Simulation summary

When the reaction Hf(NMe2)4 → C8H23HfN4* + H* (by C-H scission; Hf(NMe2)4 = tetrakis(dimethylamido)hafnium) at a full inhibitor layer of acetic acid (bound by AcOH → C2H3O2* + ½ H2; 6.7 per nm²), less one molecule per cell, on bare Cu(111) (1.48 nm² cell) is calculated with r²SCAN+rVV10, the atoms-in-molecules (AIM) charge of the reacting Cu atom at the transition state is 0.11 e, the atoms-in-molecules (AIM) charge of the reacting C atom at the transition state is 0.52 e and the atoms-in-molecules (AIM) charge of the reacting H atom at the transition state is -0.24 e.